Simulation summary

At the r²SCAN level, a neutral Mo vacancy in Ta3NbMo2 in P4/mmm (24-atom cell, from the pure elements) shows a formation energy E_f of 3.36 eV. At the r²SCAN level, a neutral Sn vacancy (site 2 of 2) in TaSn3S8 in P-3m1 (36-atom cell, from the pure elements) (remark: doubtful: it includes the strain energy of another functional's geometry) shows a formation energy E_f of 6.52 eV. At the SOGGA level, neutral antisite Pt on the Al sublattice (Pt_Al) (4-fold site) in CaPtPdAl₂ in #129 (30-atom cell, from the pure elements) (remark: doubtful: it includes the strain energy of another functional's geometry) shows a formation energy E_f of 1.00 eV. At the HSE level, a neutral Pt interstitial in Pt2BiSb in P-6m2 (32-atom cell, from the pure elements) (remark: doubtful: it includes the strain energy of another functional's geometry) shows a formation energy E_f of 0.68 eV. At the SevenNet-0 (machine-learned potential) level, a neutral Li vacancy in LiSrP in P4/nmm (24-atom cell, from the pure elements) shows a formation energy E_f of 1.34 eV. At the r2SCAN+rVV10 level, a neutral vacant O site (Va_O) (site 2 of 2) in ScInO₃ in #146 (40-atom cell, from the pure elements) shows a formation energy E_f of 4.34 eV. According to GGA-PBEsol, a neutral vacant Ga site (Va_Ga) in MgLaPd₂Ga in #119 (25-atom cell, from the pure elements) has a formation energy E_f of 1.58 eV. At the DFT-LDA level, a neutral vacant Ag site (Va_Ag) (next to 8 Ag and 4 Al) in Ag₆InAl in #123 (32-atom cell, from the pure elements) (remark: doubtful: it includes the strain energy of another functional's geometry) shows a formation energy E_f of 1.11 eV. At the SCAN+rVV10 level, a neutral vacant Ba site (Va_Ba) (site 1 of 2) in Ba₂BiNbO₆ in #146 (30-atom cell, from the pure elements) (remark: doubtful: it includes the strain energy of another functional's geometry) shows a formation energy E_f of 7.09 eV. According to GGA-PBEsol, neutral antisite Cr on the Y sublattice (Cr_Y) in Y₂CrMnO₆ in #14 (40-atom cell, from the pure elements) (remark: not the ground state) has a formation energy E_f of 5.81 eV. According to SCAN+rVV10, a neutral V vacancy (site 3 of 7) in V13Mo3 in Amm2 (32-atom cell, Mo-rich) (remark: doubtful: it includes the strain energy of another functional's geometry) has a formation energy E_f of 3.01 eV. At the SevenNet-l3i5 (machine-learned potential) level, a neutral vacant Mn site (Va_Mn) in MnFe₂Ni in #187 (36-atom cell, from the pure elements) shows a formation energy E_f of 1.37 eV. At the GGA-PBEsol level, a neutral vacant Ta site (Va_Ta) (14-fold site) in Ta₄Nb₃W in #123 (32-atom cell, from the pure elements) shows a formation energy E_f of 3.97 eV. According to r²SCAN, the neutral H interstitial (Hᵢ) in Pd₃S₈ in #148 (33-atom cell, S-rich) has a formation energy E_f of 0.35 eV. At the r2SCAN+D4 level, a neutral vacant K site (Va_K) (14-fold site) in K₅AgO₂Cl₂ in #65 (30-atom cell, from the pure elements) (remark: doubtful: it includes the strain energy of another functional's geometry) shows a formation energy E_f of 2.27 eV. At the r2SCAN+SOC level, a neutral vacant Sb site (Va_Sb) (5-fold site) in Ba₂Cu₄SnSb₃ in #115 (30-atom cell, from the pure elements) (remark: doubtful: it includes the strain energy of another functional's geometry) shows a formation energy E_f of 2.85 eV.